We ran r²SCAN ΔSCF on r²SCAN+rVV10 geometries on a surface Mo atom (bonded to O and 9 Mo, and to N of the adsorbate; 1.1 Å below the adsorbate-free surface's top heavy atom) beside adsorbed atomic N on (110) surface of molybdenum with a 2×1 superstructure of oxygen in threefold hollows at half-monolayer coverage (θ = 0.89 nm⁻²) and found that its core-level Mo 3d5/2 binding energy (from the Fermi level, calibrated to one measured line) is 228.03 eV, its core-level Mo 3d5/2 binding-energy shift (relative to the substrate's own line) is 0.14 eV, its initial-state part of the Mo 3d5/2 shift (relative to the substrate's own line) is 0.20 eV and its final-state (screening) part of the Mo 3d5/2 shift (relative to the substrate's own line) is -0.06 eV.